First-principles data

PBEsol gives cubic K2SBr6 [Fm-3m] (remark: without LO-TO splitting) a highest zone-center phonon of 315 cm⁻¹.
LDA predicts that orthorhombic ScZr4Al [Cmmm] has a calculated band gap of 0.00 eV.
r2SCAN gives monoclinic Cd4Zn2SeS3Te2 [C2] ((001) biaxial strain, ε = -3%) a volume of 26.1 Å³ per atom.
PBEsol predicts that orthorhombic NiAl3 [Pmmm] has a bulk modulus of 117 GPa.
RS-DDH predicts that CS14 [R-3m] (at 4.5 GPa) has a calculated band gap of 3.46 eV.
HSE06 gives hexagonal Pb5HgSe4Te2 [P-6m2] a calculated band gap of 0.25 eV.
r2SCAN gives tetragonal InGa2Al3P6 [P-4m2] a formation energy of -0.60 eV per atom.
HSE06 predicts that orthorhombic BeHg3S2Se2 [Fmm2] ((001) in-plane biaxial strain of +2%, no out-of-plane cell relaxation) has a calculated band gap of 0.98 eV.